Simulation summary

pristine Pt(111), one impact of a neutral 4 eV Xe atom, 45° off normal, 0 K slab, initial line of flight 1.37 and 0.74 Å from two outermost-layer Pt atoms by r2SCAN molecular dynamics (remark: one trajectory, not a mean) → maximum depth reached by the incident Xe (zero at the highest slab atom, positive into the slab) -2.11 Å, minimum projectile–Pt distance along the trajectory 2.27 Å, maximum E_recoil over all Pt atoms of the slab 0.76 eV